Formula  Space group  Theory  Result
(SeCl3)(SO3Cl)  P21  r2SCAN+D4  E_f -0.78 eV per atom
WSi4ON6  P-6m2  r2SCAN+rVV10  bulk elastic modulus 122 GPa